1. Ti2TaIr3 (Pmma): r²SCAN ε_2^inter(3 eV) 23, ε_2^inter(5 eV) 14
2. CoIr₂ (Immm): r²SCAN number of 3d electrons per cobalt atom in filled states 7.7, band center ε_3d − E_F of occupied Co states -2.49 eV, number of 5d electrons per iridium atom in filled states 7.9, band center ε_5d − E_F of occupied Ir states -3.96 eV
3. Cs₂Ce₂SnSe₆ (C2/m): r2SCAN+rVV10 average QTAIM charge of Cs 0.80 e, average QTAIM charge of Ce 1.84 e, average QTAIM charge of Sn 0.99 e, average QTAIM charge of Se -1.05 e
4. Ti2TaNb (Cmcm): r²SCAN absolute value of the spin moment μ_S at the Ti site (SOC included) 0.78 μB, total spin moment (SOC included) 2.12 μB per formula unit